First-principles data

[HSE06 hybrid DFT] SrSnZr2O6 [#146], 16 GPa: length of lattice vector a = 5.613 Å, unit-cell edge length c = 13.96 Å, calculated density = 6.338 g/cm3, mean nearest-neighbour (NN) spacing = 2.081 Å, d_min(Sn–first shell) = 2.228 Å, maximum distance from Sn to its first-shell neighbors = 2.228 Å
[PET-MAD-S 1.6 (machine-learned potential)] FrKGaAgCl6 [F-43m]: arithmetic mean of the Voigt and Reuss shear moduli = 15.74 GPa, modulus of elasticity (Hill average) = 40.82 GPa, elastic stiffness constant C11 = 56.54 GPa, elastic stiffness constant C12 = 21.86 GPa, elastic stiffness constant C44 = 14.76 GPa, isotropic Poisson ratio (VRH) = 0.296
[SevenNet-0 (machine-learned potential)] SrAg4Zn [P-6m2]: volume per atom = 22 Å³/atom
[PET-MAD-S 1.6 (machine-learned potential)] Ga3B2As4Sb [#8]: Debye temperature (elastic) = 399.3 K
[DFT (PBEsol)] CaV2O5 [#59] (remark: not the ground state): E_f = -2.6 eV atom⁻¹
[SevenNet-0 (machine-learned potential)] IrRh4 [#87]: E_f = 0.0 eV atom⁻¹
[r2SCAN meta-GGA] Mn5CoIn6 [#71]: electronic DOS in a window of about ±0.4 eV centered on the Fermi energy = 0.601 states/eV per atom, spin polarization P close to the Fermi level = -37.62 %, max. atomic spin moment m_s = 3.504 μ_B
[PBEsol+DMFT] Rh8Co [#139], 2 GPa: largest persistent d-electron local moment in the paramagnet = 0.689 μ_B, largest instantaneous d-electron local moment = 1.679 μ_B, quasiparticle mass renormalisation = 1.366
[PET-OMAD-S (machine-learned potential)] BaAu2HfSe4 [#23]: lowest ω_opt(Γ) (< 0 if imaginary) = 23.45 cm-1
[MACE-MPA-0+D3(BJ) (machine-learned potential)] HfTiSnS6 [#148], R-3-type order, 100% pairs of dissimilar atoms (remark: doubtful: it relaxed to a cell whose proportions differ from the given one's by over 8%): K_0 = 52 GPa
[r2SCAN meta-GGA] ScInPbCl6 [#149]: volume per atom = 32 Å³/atom
[DFT (PBEsol)] Cu2In2S3Te [#5], 2 GPa: volume per atom = 22 Å³/atom